DFT results

* regular Si-Si bond with added 2 H near the interface of SiO2 on relaxed Si0.25Ge0.75(001), 0.7 Å from interface 2 on the Si0.25Ge0.75 side: hybrid DFT (HSE06) (remark: one site in one model; the passivant doesn't stay bonded at the defect; the defect moves or rebonds away from this site; this method missed its lab check) isotropic Si-29 hyperfine coupling constant of the atom with the largest spin density, charge state +1 -327.1 MHz
* interstitial H in the SiO2/Si(111) interface region, on the a-SiO2 side, 0.1 Å from interface 1, bonds to Si: 2 at charge +1, 1 at charge -1: hybrid DFT (HSE06) (remark: one site in one model; this method missed its lab check) isotropic Si-29 hyperfine coupling constant of the atom with the largest spin density, charge state 0 -232.8 MHz
* O-vacancy–H complex near the interface of HfO2 on SiO2 on Si(001) (model 2), top interface SiO2/Si(001), no. 1, 0.0 Å on the Si side: hybrid DFT (HSE06) (remark: one site in one model; this method missed its lab check) isotropic Si-29 hyperfine coupling constant of the atom with the largest spin density, charge state 0 -313.2 MHz
* N on C's site with added H near the interface of nitrided SiO2 on the polar faces of 4H-SiC, 4H-SiC (0001) Si-face/SiO2 after nitridation, interface 1, 1.4 Å into the 4H-SiC: hybrid DFT (HSE06) (remark: one site in one model; this method missed its lab check) isotropic Si-29 hyperfine coupling constant of the atom with the largest spin density, charge state -1 -728.9 MHz
* an N vacancy with added H near the interface of Si3N4 on Si(001), 2.1 Å into the amorphous Si3N4 from interface 1: hybrid DFT (HSE06) (remark: one site in one model; the defect moves or rebonds away from this site; this method missed its lab check) isotropic Si-29 hyperfine coupling constant of the atom with the largest spin density, charge state -1 -938.9 MHz
* V_Si-4H complex near the Si4O5N2/Si(001) interface, d_int = 1.0 Å (in Si, from interface #1): hybrid DFT (HSE06) (remark: one site in one model; the defect moves or rebonds away from this site; this method missed its lab check) isotropic Si-29 hyperfine coupling constant of the atom with the largest spin density, charge state +1 -84.1 MHz
* a Si vacancy with added 2 H near the interface of SiO2 on Si0.75Ge0.25(001) strained to Si, 3.5 Å into the Si0.75Ge0.25 from interface 1: hybrid DFT (HSE06) (remark: one site in one model; this method missed its lab check) isotropic Si-29 hyperfine coupling constant of the atom with the largest spin density, charge state -1 -468.7 MHz
* Hf on the Si site near the interface of HfO2 on Si(001), d = 0.4 Å into a-HfO2 from the lower Si(001) interface (interface 2), site bonded to 2×O + 2×Si: hybrid DFT (HSE06) (remark: one site in one model; this method missed its lab check) isotropic Si-29 hyperfine coupling constant of the atom with the largest spin density, charge state +1 -286.4 MHz
* an O vacancy with added 2 H near the interface of HfO2/SiO2 on Si0.75Ge0.25(001) strained to Si, 1.3 Å into the amorphous SiO2 from interface 1, the upper (001) face of Si0.75Ge0.25 against SiO2: hybrid DFT (HSE06) (remark: one site in one model; the passivant doesn't stay bonded at the defect; its depth differs with its charge; this method missed its lab check) isotropic Si-29 hyperfine coupling constant of the atom with the largest spin density, charge state +1 -459.8 MHz
* an O vacancy near the interface of amorphous La2O3 on amorphous SiO2, 4.6 Å into the amorphous SiO2 from interface 2, at a site bonded to 2 Si: hybrid DFT (HSE06) (remark: one site in one model; this method missed its lab check) isotropic Si-29 hyperfine coupling constant of the atom with the largest spin density, charge state +1 -1102.4 MHz
* single Si vacancy in the near-interface region of Si2N2O on (001)-oriented Si, Δz = 5.0 Å into Si from interface 2, site with coordination 4 (all Si): hybrid DFT (HSE06) (remark: one site in one model; this method missed its lab check) isotropic Si-29 hyperfine coupling constant of the atom with the largest spin density, charge state -1 -397.5 MHz
* near-interface V_Si in the Hf0.5Zr0.5O2/SiO2/Si(001) gate stack, at a depth of 7.2 Å in the Si from interface 1, between its upper (001) surface and SiO2, site bound to 4 Si: hybrid DFT (HSE06) (remark: one site in one model; this method missed its lab check) isotropic Si-29 hyperfine coupling constant of the atom with the largest spin density, charge state +1 -296.9 MHz